Computed values

Formula & Space group & Method & Result \\
\hline
LiTe$_{3}$Zr$_{2}$ & P6$_{3}$/mmc & r2SCAN+rVV10 & theoretical density 6.53 g/cm^3; E$_{coh}$ 4.61 eV atom⁻¹; DOS(E$_{F}$) 0.541 per eV per atom \\
Na2TiCl6 & P-31m & r2SCAN+rVV10 & theoretical density 2.43 g/cm^3; E$_{hull}$ (compound itself excluded from the hull) 43 meV/atom; E$_{coh}$ 3.65 eV atom⁻¹ \\